* Mo₃MnGa₂C₂ (112̄0) surface [#156], t_film = 7.5 Å: DFT-PBEsol average DOS within approximately ±0.2 eV of the Fermi level 0.654 states/eV per atom, spin polarization P close to the Fermi level -11.28 %, largest on-site spin moment 2.432 μB
* ScGe2 [Cmcm], (001) surface, 5.7 Å film: DFT-PBEsol average DOS within approximately ±0.2 eV of the Fermi level 0.741 states/eV per atom